Computed values

With r2SCAN, we obtain for B substituting for Si at the Σ5 (210)[001] symmetric tilt grain boundary in diamond-cubic Si (substituting for Si 1.9 Å from the boundary plane, charge -1, one solute atom per 0.99 nm²) (remark: not checked against measurements; no finite-size charge correction) a segregation energy ΔE_seg from a bulk Si substitutional site (negative if bound) of -0.13 eV.